| Compound | Space group | System | Method | Remark | Result |
|---|---|---|---|---|---|
| Li2Nb4O11 | C2/m | holes | HSE06 with spin–orbit coupling | The holes are so heavy that they may hop rather than move in bands, which the calculation assumes | Seebeck coefficient S at T = 600 K and doping concentration 1e+18 cm⁻³ 770 μV/K; Seebeck coefficient S at T = 600 K and doping concentration 1e+19 cm⁻³ 572 μV/K; Seebeck coefficient S at T = 600 K and doping concentration 1e+20 cm⁻³ 373 μV/K; Seebeck coefficient S at T = 600 K and doping concentration 1e+21 cm⁻³ 168 μV/K |
| rhombohedral Al1 As1 S1 Zn1 | R3m, No. 160 | holes | HSE06 with spin–orbit coupling | - | Seebeck coefficient S at room temperature and doping concentration 1e+18 cm⁻³ 413 μV/K; Seebeck coefficient S at room temperature and doping concentration 1e+19 cm⁻³ 226 μV/K; Seebeck coefficient S at room temperature and doping concentration 1e+20 cm⁻³ 100 μV/K; Seebeck coefficient S at room temperature and doping concentration 1e+21 cm⁻³ 42 μV/K |
| trigonal Dy2O2S (dysprosium oxysulfide) | P-3m1, No. 164 | conduction-band electrons | HSE06 | - | Seebeck coefficient S at room temperature and doping concentration 1e+18 cm⁻³ -493 μV/K; Seebeck coefficient S at room temperature and doping concentration 1e+19 cm⁻³ -297 μV/K; Seebeck coefficient S at room temperature and doping concentration 1e+20 cm⁻³ -124 μV/K; Seebeck coefficient S at room temperature and doping concentration 1e+21 cm⁻³ -39 μV/K |
| rhombohedral Be1 Te2 Zn1 | R3m, No. 160 | - | r²SCAN and r²SCAN+rVV10 | - | ordinary refractive index 2.701; refractive index for light polarized along the c axis 2.726 |
| TlNdMo2O8 | P4/nnc | - | r2SCAN | without LO-TO splitting | highest phonon wavenumber at q = 0 (without LO–TO splitting) 939 cm^-1 |
| CaMg2AsP | P3m1 | - | r2SCAN | - | root-mean-square displacement of Ca along one axis at 298 K 0.096 Å; root-mean-square displacement of Mg along one axis at 298 K 0.093 Å; root-mean-square displacement of As along one axis at 298 K 0.083 Å; root-mean-square displacement of P along one axis at 298 K 0.083 Å |
| monoclinic Ir1 Se1 Si1 | P21/c, No. 14 | - | r2SCAN | - | mean onsite force constant of the iridium atoms 317 N/m; mean onsite force constant of the silicon atoms 236 N/m; mean onsite force constant of the selenium atoms 189 N/m |
| triclinic Sr(HSeO3)2 (strontium hydrogen selenite) | P-1, No. 2 | holes | r²SCAN with spin–orbit coupling | - | maximum power factor per unit relaxation time (PF/τ) at room temperature 5.6 ×10¹⁰ W/(m K² s); maximum power factor per unit relaxation time (PF/τ) at 600 K 9.0 ×10¹⁰ W/(m K² s); maximum power factor per unit relaxation time (PF/τ) at 900 K 10 ×10¹⁰ W/(m K² s) |
| orthorhombic Ag1 Rb2 Se4 V1 | Fddd, No. 70 | - | r²SCAN+rVV10 | - | mass-specific isochoric heat capacity at 298 K 0.294 J/(g K) |
| orthorhombic AgNO2 (silver nitrite) | Imm2, No. 44 | conduction-band electrons | HSE06 with spin–orbit coupling | - | maximum power factor per unit relaxation time (PF/τ) at room temperature 15 ×10¹⁰ W/(m K² s); maximum power factor per unit relaxation time (PF/τ) at 600 K 32 ×10¹⁰ W/(m K² s); maximum power factor per unit relaxation time (PF/τ) at 900 K 46 ×10¹⁰ W/(m K² s) |
| monoclinic PtF4 (platinum tetrafluoride) | P2/c, No. 13 | - | r²SCAN+rVV10 | without LO-TO splitting | highest phonon wavenumber at q = 0 (without LO–TO splitting) 673 cm^-1 |
| hexagonal Ba3 Nb2 O9 Sr1 | P63/mmc, No. 194 | conduction-band electrons | HSE06 with spin–orbit coupling | - | Seebeck coefficient S at T = 900 K and doping concentration 1e+18 cm⁻³ -781 μV/K; Seebeck coefficient S at T = 900 K and doping concentration 1e+19 cm⁻³ -583 μV/K; Seebeck coefficient S at T = 900 K and doping concentration 1e+20 cm⁻³ -385 μV/K; Seebeck coefficient S at T = 900 K and doping concentration 1e+21 cm⁻³ -190 μV/K |